With PBEsol, we obtain for Zr_La in tetragonal LaPtBN [P4/nmm] (1 in 8) an energy of substitution of 1.17 eV. With BEEF-vdW, we obtain for Sb_Se (site 1 of 4) in triclinic Pt5Se8Te2 [P-1] (1 in 16) an energy of substitution of 0.04 eV. With SevenNet-0+D3(BJ) (machine-learned potential), we obtain for H_O (4-fold site) in orthorhombic Cd2SnO4 [Pbam] (1 in 16) an energy of substitution of 3.43 eV. Calculations on Mo substituting for V in Cu3VS4 [I-42m] (1 in 4) with SevenNet-l3i5+D3(BJ) (machine-learned potential) yield an energy of substitution of 0.78 eV. With PET-OMat-S (machine-learned potential), we obtain for Ge_Al in hexagonal SrNi3Al2 [P6/mmm] (1 in 12) an energy of substitution of -0.07 eV. Calculations on Na_Ca (14-fold site) in trigonal Ca2PdAu3In2 [P3m1] (1 in 8) with r2SCAN+SOC (remark: doubtful: it includes the strain energy of another functional's geometry) yield an energy of substitution of 1.52 eV. With r2SCAN+D3(BJ)-ATM, we obtain for Te substituting for Cl (site 1 of 2) in FrAuCl3 [I4/mmm] (1 in 24) (remark: doubtful: it includes the strain energy of another functional's geometry) an energy of substitution of 2.67 eV. Calculations on Br_O (1-fold site) in trigonal BaTiV2O8 [P-3m1] (1 in 24) with r2SCAN+D3(BJ)-ATM yield an energy of substitution of 1.89 eV. With PBEsol, we obtain for In_Sc in tetragonal Sc2TiSnN [P4/mmm] (1 in 12) an energy of substitution of 3.53 eV. Calculations on Zr substituting for Ca in BaCaZnIn [F-43m] (1 in 8) with PET-OMat-S (machine-learned potential) yield an energy of substitution of 1.26 eV. Calculations on Bi_Pb (7-fold site) in monoclinic Pb3Zr2TiO9 [Cm] (1 in 9) with r²SCAN yield an energy of substitution of 1.92 eV. Calculations on Sn_Si (4-fold site) in rhombohedral CoPdGe2Si2 [R3m] (1 in 8) with r²SCAN yield an energy of substitution of 0.46 eV. Calculations on H_O in alpha-AgGaO2 [R-3m] (1 in 14) with rSCAN (remark: doubtful: it includes the strain energy of another functional's geometry) yield an energy of substitution of 4.30 eV. Calculations on Zn_Al (site 2 of 4) in orthorhombic TiWPt2Al4 [Pmm2] (1 in 16) with SevenNet-l3i5 (machine-learned potential) (remark: doubtful: it relaxed to a cell whose proportions differ from the given one's by over 8%) yield an energy of substitution of 0.34 eV. With mBEEF, we obtain for Ta_Y in tetragonal Y2RuAgC [P4/mmm] (1 in 12) (remark: doubtful: it includes the strain energy of another functional's geometry) an energy of substitution of 2.02 eV. Calculations on La_Sr in tetragonal Sr3Ni4Sb4 [I-42m] (1 in 9) with MS0 (remark: doubtful: it includes the strain energy of another functional's geometry) yield an energy of substitution of -0.40 eV.